Calculated properties

According to r2SCAN, the Mg-Sr compound MgSr (Pm-3m, #221) has a ΔHf of -0.05 eV atom⁻¹.
According to AM05, silver copper indium telluride (AgCuIn2Te4) (I-42m, #121) (remark: doubtful: it includes the strain energy of another functional's geometry) has a ΔHf of -0.22 eV atom⁻¹.
At the MACE-MPA-0 (machine-learned potential) level, NiPd3Te6 (R3m) shows a ΔHf of -0.31 eV atom⁻¹.
At the r2SCAN level, platinum nickel silicide (PtNiSi) (P4/nmm, #129) shows a ΔHf of -0.66 eV atom⁻¹.
According to HSE06, the Ti-Mo-Al compound Ti3MoAl2 (P-3m1, #164) (remark: doubtful: it includes the strain energy of another functional's geometry) has a ΔHf of -0.44 eV atom⁻¹.
At the LDA level, Hf2TaS2Se4 (Cm, #8) shows a ΔHf of -1.26 eV atom⁻¹.
At the r2SCAN level, Sc4GeTe3 (Pm-3m) shows a ΔHf of -1.20 eV atom⁻¹.
According to HSE06, Ga2Cu2STe3 (Pc, #7) (P1-type order, 42% pairs of dissimilar atoms) has a ΔHf of -0.46 eV atom⁻¹.
According to r2SCAN, the Ni-Ag compound NiAg (Pmma, #51) (remark: doubtful) has a ΔHf of 0.33 eV atom⁻¹.
At the PBEsol level, Y5AsSe4 (Immm, #71) shows a ΔHf of -1.83 eV atom⁻¹.
At the r²SCAN+D3(BJ) level, ZrSeTe (P6_3mc, #186) shows a ΔHf of -1.31 eV atom⁻¹.
According to PBEsol+D3(BJ), lanthanum indium selenide (LaInSe2) (Pm, #6) (remark: doubtful: it includes the strain energy of another functional's geometry) has a ΔHf of -1.40 eV atom⁻¹.